Computed values

Ti8AlSn2 [No. 12] by r2SCAN → electronic density of states at the Fermi level N(EF) 0.70 per eV per atom
V2MoAl [P4/mmm] by r2SCAN → mean V spin moment together with the spin it induces in its surroundings 0.95 μB